DFT results

Calculations on HfSiO4 (space group Cmmm) with WC yield a me* of 0.51 m0.
With LDA, we obtain for AlInScN3 (space group #156) (-2.25% biaxial strain in the (10-10) plane) (remark: doubtful) an elastic strain energy of 16.60 meV atom⁻¹.
With PET-OMat-S (machine-learned potential), we obtain for TaCrN2 (space group Imm2) (remark: without LO-TO splitting) a highest-frequency Γ mode without LO–TO splitting of 672 1/cm.
With PBEsol, we obtain for rubidium tetrachlorocuprate (Rb2CuCl4) (space group #64) (-1% biaxial strain in the (001) plane) a longest Rb bond length in the first coordination shell of 3.529 angstrom and an out-of-plane strain normal to (001) of 0.745 %.